Computed values

hybrid DFT (HSE06) gives tetragonal Ag₂BeSiS₄ (space group I-4) a calculated min. direct gap of 3.53 eV, a calculated energy gap including spin-orbit interaction of 3.37 eV, a theoretical density of 4.12 g/cm³ and a formation energy with respect to competing phases of 0 meV/atom.